Calculated properties

PBEsol run on chromium antimonate (CrSbO4) (space group Cmcm, no. 63) (remark: not the ground state) finished: energy of formation = -1.47 eV per atom
PBEsol run on MoP2 (space group C2/m) finished: energy of formation = -0.62 eV per atom
Stillinger-Weber (force field) run on Cd3S2Se (space group P3m1, no. 156) finished: volume = 25.8 Å³ per atom
LDA run on Ge3Br2I4 (space group P-3m1, no. 164), (0001) plane strained biaxially by -2% finished: volume = 30.5 Å³ per atom